Task: estimate the r2SCAN+rVV10 result for the (11-20) surface of La2CoAlO6 (space group R-3) (10.7 Å film).
Answer: computed E_gap 1.17 eV

Q: What does PBE0-1/3 give for ZrSe2 (space group R-3m)?
A: The computed E_gap is 2.07 eV.
Measurements on ZrSe2 (phase not stated) find a band gap of 1.2 eV (single crystal, 298 K, indirect, E perpendicular to c, optical transmission).

Task: estimate the r2SCAN+rVV10 result for a two-dimensional crystal of AlB2N3 (space group No. 193) (5-layer).
Answer: computed E_gap 3.67 eV

Q: What does DFT (PBEsol) give for a (100)-oriented surface of RhRuSrP2 (space group No. 119) (3.9 Å thick film)?
A: The computed E_gap is 0.00 eV.